DFT results

According to PBEsol ΔSCF on r2SCAN+rVV10 geometries, a surface Co atom (bonded to 7 Si, and to N of the adsorbate; 0.2 Å below the adsorbate-free surface's top heavy atom) beside intact adsorbed N2 on adsorbate-free CoSi2(111) cut to expose an intact Si-Co-Si sandwich layer (coverage 0.91 per nm²) (remark: its lab check passed, but had no case like this) has a Co 2p3/2 CLS relative to the substrate component of 0.13 eV.
At the r2SCAN ΔSCF on r2SCAN+rVV10 geometries level, a surface Co atom (bonded to 9 Co, and to Mo of the adsorbate; level with the adsorbate-free surface's top heavy atom) beside reacted MoO2Cl2 (split into ClMoO2 (on Co) and Cl (on Co)) on adsorbate-free Co(0001) (coverage 1.19 per nm²) (remark: its lab check passed, but had no case like this; other products may be lower; about the mean of a spin-split line) shows a Co 2p3/2 CLS relative to the substrate component of 0.14 eV, an initial-state Co 2p3/2 chemical shift referenced to the substrate signal of 0.01 eV and a ΔBE_final(Co 2p3/2) vs. substrate peak of 0.13 eV.